W(NtBu)2(NMe2)2 adsorbed on a free monolayer of MoS2, with one top S in 16 missing (coverage 0.72 per nm², intact) was studied in HSE06-D3//r2SCAN+rVV10 (remark: not checked against measurements; the gap nearly closes, so it's sensitive to the cell and method), where its adsorption energy, defined as E(adsorbate/surface) − E(surface) − E(free adsorbate) equals -1.28 eV.

the hydrogen interstitial (H_i) in the vicinity of the monolayer WSe$_{2}$/a-HfO$_{2}$ interface (5.3 Å into the amorphous HfO2 from interface 1, bonded to 1 O at charge +1, bonded to 3 Hf at charge -1, Fermi level at the VBM of monolayer WSe2, against H2 molecules) was studied in HSE06+D3(BJ) (remark: one site in one model; not checked against measurements), where its formation energy of the defect with charge q = 0 equals 2.53 eV and its formation energy of the defect with charge q = -1 equals 2.28 eV.

Within HSE06 on r2SCAN geometries, an O atom (bonded to 1 In and 3 Zn; 3.97 Å from the defect) at interstitial H (charge +1; as a hydroxyl; nearest metals Zn at 2.4 Å, Zn at 2.5 Å, Zn at 2.6 Å, In at 2.7 Å and Zn at 3.0 Å) in amorphous In-Zn oxide (In:Zn = 1:2) (remark: such values missed their lab check; a learned potential made the glass) is found to have a C_Q(¹⁷O) of 2.77 MHz.

gaseous SiH2BrI (name: bromoiodosilane) was studied in binary-encounter-Bethe (BEB) theory on G0W0 levels//ωB97X-D3(BJ) (remark: not checked against measurements), where its total electron-impact ionization cross section Q$_{ion}$(12 eV) equals 0.913 Å², its total electron-impact ionization cross section Q$_{ion}$(15 eV) equals 3.26 Å², its total electron-impact ionization cross section Q$_{ion}$(20 eV) equals 6.85 Å², its total electron-impact ionization cross section Q$_{ion}$(30 eV) equals 11.1 Å², its total electron-impact ionization cross section Q$_{ion}$(50 eV) equals 13.6 Å² and its total electron-impact ionization cross section Q$_{ion}$(70 eV) equals 13.5 Å².

An O atom (bonded to S, and to Ru of the surface) of intact adsorbed SO2 on Ru(0001) with one hcp-bound O atom per four top-layer Ru atoms (2×2 periodicity) (coverage 0.99 per nm²) was studied in RPBE ΔSCF on r2SCAN+rVV10 geometries, where its BE(O 1s) relative to the Fermi edge with single-line experimental calibration equals 530.35 eV.

Fe$_{Zr}$ in monoclinic O$_{2}$Zr (P2$_{1}$/c) (net spin 5 μB at charge -1 and 4 μB at charge -2) was studied in HISS (remark: the host also self-traps holes; such values missed their lab check), where its free-to-bound emission linewidth at 0 K (hole capture in charge state -2) equals 0.58 eV.

Within hybrid DFT (HSE06), H interstitial in amorphous In-Al-Zn-O (In:Al:Zn = 3:1:2) (154-atom sample no. 2) (remark: a learned potential made the glass; the activation energy is too high, to judge by measurements on In-Ga-Zn oxides) is found to have an E$_{m}$ (long-range, from the deepest site), q = +1 of 1.47 eV.

Within one-shot HSE06 on r2SCAN+rVV10 orbitals and geometries, a slab model of the orthorhombic Pca21 HfO$_{2}$ (101) surface (free-standing, 8 cation layers) (polar axis c, with 1 × (O²⁻ added on the positive face and O²⁻ taken off on the negative face) per 36 Å² cell) (remark: not checked against measurements; includes the effect of the field from its faces' net charge; the bare film is only metastable) is found to have a reaction energy ΔE$_{r}$ for placing charges on the bare slab's two surfaces (per pair, exothermic if negative) of -0.258 eV.